DFT results

compound	symmetry	case	method	remark	donor level (1+/0) above E_v [eV]	donor level (1+/0) below E_c [eV]
VCu2RbS4	Ama2, #40	substitutional Mo impurity at the vanadium site	hybrid DFT (HSE06)	further charges may be stable	1.10	1.04